r2SCAN run on GaAs, doped with 10^17.8 cm⁻³ Be, grown at 850 °C with anion share 1 (remark: in holes, at the solubility limit) finished: log10 of the doping limit in cm⁻³ = 20.10